[r2SCAN] Fe4Al3Si (space group P4/mmm, #123): calculated band gap = 0.00 eV
[HSE06] BaSnVF6 (space group P1, #1): magnitude of the largest V magnetic moment within atomic spheres = 2.22 μB
[r2SCAN] Ta2MnFe3 (space group R-3m, #166): magnetic moment at the Ta site = -0.41 μB, magnetic moment at the Mn site = 2.21 μB, magnetic moment at the Fe site = 2.28 μB
[r2SCAN+rVV10] CsTaI6 (space group C2/c, #15): 11 component of the elastic stiffness tensor in Voigt notation = 29.7 GPa, 12 component of the elastic stiffness tensor in Voigt notation = 7.5 GPa, 13 component of the elastic stiffness tensor in Voigt notation = 6.2 GPa, 22 component of the elastic stiffness tensor in Voigt notation = 24.2 GPa, 23 component of the elastic stiffness tensor in Voigt notation = 7.4 GPa, 33 component of the elastic stiffness tensor in Voigt notation = 28.0 GPa
[r2SCAN] YCrIrO6 (space group P-31c): site-averaged Cr spin moment (incl. induced contributions) = 2.36 μB, site-averaged Ir spin moment (incl. induced contributions) = 2.31 μB
[r2SCAN+U+rVV10 shifted to the HSE06 gap] Cs2Mn3Cl8 (space group C2/m, #12): direct absorption onset at α = 1 μm⁻¹ = 5.51 eV, calculated E_onset − Eg = 0.65 eV, direct absorption onset at α = 10 μm⁻¹ = 6.46 eV, direct-transition absorption coefficient α(589 nm) = 0.00 per μm, maximum theoretical PV efficiency for a 0.5-micrometer-thick absorber (direct absorption only) = 0.0 %
[r2SCAN+rVV10] FrAtCl2 (space group R-3m): valence-band hole effective mass within the ab plane = 2.2 mₑ, c-axis hole effective mass = 0.91 mₑ
[r2SCAN] KBiCd2F8 (space group Pmmm, #47): average Bader volume of K = 16.6 Å3, average Bader volume of Bi = 16.5 Å3, average Bader volume of Cd = 14.6 Å3, average Bader volume of F = 14.0 Å3